| Crystal | Symmetry | Theory | Shear elastic modulus [GPa] | Elastic modulus [GPa] |
|---|---|---|---|---|
| ordered Hf<sub>0.25</sub>Ti<sub>0.75</sub>Ru | R-3m | r2SCAN | 112 | 288 |
| PdAg<sub>2</sub>Au<sub>2</sub> | P-1 | r2SCAN | 36 | 98 |
| SrCuBi | P6<sub>3</sub>/mmc | r2SCAN+rVV10 | 34 | 82 |
| TiV2O7 | Pa-3 | r2SCAN | 39 | 97 |